DFT results

Compound, Theory, "Ru–H distance in the transition state, breaking bond [angstrom]", "Magnitude of the imaginary vibrational wavenumber at the saddle point, slab kept rigid [cm-1]", Total net Bader charge of the adsorbed species in the TS geometry [e], Zero-point energy contribution to the forward activation barrier [eV]
"surface reaction RuH2_ads → RuH_ads + H_ads on RuAl(110), Al/Ru termination", rev-vdW-DF2, 1.97, 308, -1.17, -0.04